## polar orthorhombic Hf₀.₅Zr₀.₅O₂ (space group 29) with cation-site Ga at 6.25% and compensating O vacancies on 1.56% of the O sublattice, in-plane lattice fixed to the polar phase's (111) plane at +3% biaxial strain, most stable orientation of this phase, one Hf₁₅Zr₁₅Ga₂O₆₃ special quasirandom structure
HSE06 on r2SCAN+rVV10 geometries results
remark: not checked against measurements; the best-oriented polar phase is strongly distorted
E_rel (reference: monoclinic film): 42.1 meV per formula unit

## tetragonal Hf₀.₅Zr₀.₅O₂:Si (P42/nmc, Si at 6.25% of cations), in-plane lattice fixed to the polar phase's (001) plane at +2% biaxial strain, most stable orientation of this phase, one Hf₁₅Zr₁₅Si₂O₆₄ special quasirandom structure
r2SCAN+rVV10 results
remark: this method missed its lab check; the tetragonal cell is distorted, and is tetragonal only on average
E_rel (reference: monoclinic film): 32.5 meV per formula unit

## Si-substituted Pbca HfO₂ (antipolar orthorhombic), Si/(all cations) = 6.25%, in-plane lattice fixed to the polar phase's (111) plane at +3% biaxial strain, most stable orientation of this phase, one Hf₃₀Si₂O₆₄ special quasirandom structure
GGA-PBEsol results
remark: not checked against measurements
E_rel (reference: monoclinic film): 89.2 meV per formula unit

## antipolar Pbca phase of HfO₂ with Al substituted on 6.25% of the cation sites and 1.56% of the O sites vacant for charge compensation, in-plane lattice fixed to the polar phase's (111) plane at +3% biaxial strain, most stable orientation of this phase, one Hf₃₀Al₂O₆₃ special quasirandom structure
DFT-LDA results
remark: not checked against measurements
E_rel (reference: monoclinic film): 46.2 meV per formula unit